Computed values

the second intermediate in the aqueous cleavage of the Ge-S bond of Ge(OH)3-SGeH3 (a cluster model of sulfur-passivated germanium) by HF, 3 further explicit waters, etchant at 1 mol/L, associative path; at this point: adduct by ωB97M-V/SMD//B3LYP-D4 → Wiberg bond index of the Ge–S bond to the leaving group 0.26, IAO charge on the central Ge atom 1.74 e, IAO atomic charge on the departing S atom -0.26 e, Ge-F Wiberg bond order (new bond) 0.53